1. NaCmGe38Se8S32 (P-1): r2SCAN volume 21.9 Å³/atom
2. K7Nb8O24 (R3m): r2SCAN volume 13.2 Å³/atom
3. Au6PbSn (P4/nmm): r2SCAN+rVV10 volume 19.9 Å³/atom
4. Ca23GeSb8(BO3)8 (P3): r2SCANh volume 18.3 Å³/atom
5. Nb12WO33 (C2): r2SCAN volume 13.9 Å³/atom
6. AgBa8Bi8Cl39 (P2): HSEsol volume 32.5 Å³/atom
7. Ge4HfSb3Ta3Te (P4mm): r2SCAN volume 19.6 Å³/atom
8. BiRhO3 (Cmcm): HSE06 volume 12.1 Å³/atom
9. As2CsSe3 (Pnma): r2SCAN+rVV10 volume 30.6 Å³/atom
10. Be3Cu2Ni4Si3 (P-3m1): r2SCAN volume 10.1 Å³/atom
11. Ga2AlN3 (I-4m2): r2SCAN+rVV10 volume 11.0 Å³/atom
12. Al9Co10Mn (I4/m): r2SCAN volume 11.4 Å³/atom
13. Cu7O33V12 (P-1): r2SCAN+U volume 11.4 Å³/atom
14. Ca9Cl4Cu8O16Y (Cmmm): r2SCAN+rVV10 volume 13.1 Å³/atom
15. KNi2O4 (P21/m): r2SCAN+U volume 12.5 Å³/atom
16. KBa2PCl2 (P-3m1): r2SCAN+rVV10 volume 33.4 Å³/atom